DFT results

crystal	space group	system	theory	remark	result	measured
orthorhombic barium chloride	Pnma, no. 62	(001) slab, 18.7 Å thick layer	PBEsol+D3	doubtful: it includes the strain energy of another functional's geometry	E_surf 0.42 J/m^2	-
trigonal Cd₂ZnSeTe₂	P3m1, no. 156	neutral vacancy on the Zn sublattice, 24-atom supercell, referenced to the pure elements	PBEsol	-	E_form 2.19 eV	-
ScBiSb₂Se₂Te₄	-	isolated sheet	MACE-MPA-0 (machine-learned potential)	-	mixing energy relative to isostructural BiSbSeTe₂ and ScSbSeTe₂ sheets 9.058 meV per atom	-
Ge	Cmcm	(001) surface, 19.8 Å film, hydrogen-capped	HSE06@PBE	doubtful: the step to a band edge, which was taken from another method's bands, may not hold here	calculated Eg (direct) 0.808 eV	-
Fe2SeTe	P4mm	sheet, 1 layer	rev-vdW-DF2	-	net spin moment 0.90 μB per atom	-
CdMgCl₄	-	isolated sheet	HSE06@PBE	-	conduction band minimum below the vacuum level 3.44 eV	-
TiSnS4	C2/m	-	PBE+D3(BJ)	-	mean interlayer distance 5.567 Å	-
orthorhombic WMoO₄	Cmmm, no. 65	(010) slab, 3.5 Å thick layer	PBEsol	-	workfunction 5.55 eV	-
hexagonal TaMoS₂Se₂	P6̄m2, no. 187	Cl incorporated on the S sublattice, on 1 of 8 sublattice sites	rev-vdW-DF2	-	ΔE_sub -0.59 eV	-
monoclinic Ge₂Sc₂SeTe₄	Cm, no. 8	Pb incorporated on the Sc sublattice (next to 2 Se and 4 Te), on 1 of 8 sublattice sites	r2SCAN	-	a-axis lattice constant 13.44 Å; lattice constant b 5.812 Å; unit-cell parameter c 9.498 Å; mean dopant-site bond length (CN = 6) 3.141 Å; lattice volume change on a per-atom basis 2.615 %	-
VCo2Sn	Fm-3m	(110) surface, 4.3 Å film	PBE	-	net spin moment 0.02 μB per atom	-
GeSiO4	Cmmm	(010) surface, 12.3 Å film	PBEsol	-	calculated bandgap 2.37 eV	-
rhombohedral Ca₂Mg₃In	R3̄m, no. 166	Sn incorporated on the Mg sublattice, on 1 of 12 sublattice sites	PBEsol	-	DOS near EF (about ±0.4 eV) 0.581 states/eV per atom	-
rhombohedral CdBe₄S₃Se₂	R3m, no. 160	(112̄0) slab, 3.6 Å thick layer	r2SCAN	-	conduction band minimum below the vacuum level 3.08 eV	-
2H-molybdenum ditelluride	P6₃/mmc, no. 194	As incorporated on the Te sublattice, on 1 of 16 sublattice sites	PET-OMat-S (machine-learned potential)	doubtful: it includes the strain energy of another functional's geometry	ΔE_sub 0.62 eV	-
TiPtSi2	Pmc21	(010) surface, 9.4 Å film	LDA	doubtful: it includes the strain energy of another functional's geometry	E_surf 1.66 J/m^2	-
monoclinic BiSb₃Se₂Te₄	Pm, no. 6	isolated sheet, 1L	PBE+D3(BJ)	-	IP 4.99 eV	-
cubic iron	Fm3̄m, no. 225	-	PBEsol	doubtful	net spin moment 0.17 μB per atom	Fe (Im-3m): saturation moment per atom 2.216 μB (near 0 K)
trigonal TaMoN₂	P3̄m1, no. 164	-	PBE	-	DOS near EF (about ±0.2 eV) 0.389 states/eV per atom	-
Au3NbSe4	P-43m	-	PET-OMAD-S (machine-learned potential)	-	GH 18.09 GPa; VRH Young's modulus 46.50 GPa; elastic stiffness constant C11 68.95 GPa; elastic stiffness constant C12 19.63 GPa; elastic stiffness constant C44 14.68 GPa	-
tetragonal Nb₃B₂	P4/mbm, no. 127	Hf incorporated on the Nb sublattice (6-fold site), on 1 of 18 sublattice sites	PBE	-	ΔE_sub 0.34 eV	-
trigonal SrCa₂F₆	P3̄m1, no. 164	(101̄0) slab, 6.8 Å thick layer	PBEsol	-	avg. NN distance rNN 2.230 Å; film thickness t from the outermost nuclear positions 5.744 Å; closest atom–atom distance 2.082 Å	-
In2AlAs2Sb	Imm2	-	PBEsol	-	cell volume per atom 28.2 Å³/atom	-
nadorite (PbSbO₂Cl)	-	(100) slab, 5.7 Å thick layer	r2SCAN+rVV10	doubtful: it includes the strain energy of another functional's geometry	E_surf 0.62 J/m^2	-
tetragonal iron digermanide	I4/mcm, no. 140	(101) slab, 5.6 Å thick layer	PBEsol	not the ground state	avg. NN distance rNN 2.412 Å; film thickness t from the outermost nuclear positions 4.287 Å; closest atom–atom distance 2.371 Å	-
TiS2	P-3m1	sheet, 3 layers	PBE+D3(BJ)	-	cleaving energy 0.56 J/m^2	-
HfCoNiSi2	I-4m2	neutral Si-on-Ni antisite, 25-atom cell, from the pure elements	r2SCAN	doubtful: it includes the strain energy of another functional's geometry	E_form 1.73 eV	-
monoclinic GaVTe₄	P2/m, no. 10	-	r2SCAN	-	DOS near EF (about ±0.4 eV) 0.451 states/eV per atom; largest local spin magnetic moment μ_spin 1.662 Bohr magnetons	-
tetragonal lanthanum dicarbide	I4/mmm, no. 139	(110) slab, 11.2 Å thick layer	PBE	-	avg. NN distance rNN 1.744 Å; film thickness t from the outermost nuclear positions 8.456 Å; closest atom–atom distance 1.288 Å	-
ZrSiC2	P63mc	-	MACE-MPA-0 (machine-learned potential)	-	bulk modulus K 147 GPa	-
trigonal Hg₂SeTe	P3m1, no. 156	(112̄0) slab, 4.5 Å thick layer	r2SCAN+SOC	doubtful: it includes the strain energy of another functional's geometry	E_surf 0.09 J/m^2	-
rock salt titanium nitride	Fm3̄m, no. 225	(110) slab, 10.5 Å thick layer	PBEsol	-	workfunction 3.20 eV	TiN (Fm-3m): work function 4.6 eV